First-principles data

| compound | system | method | displacement of Sr from the lattice site [Å] |
|---|---|---|---|
| cubic diamond (C) | Sr_{C} center, +1 charge state with 3 unpaired e⁻ | r²SCAN | 0.16 |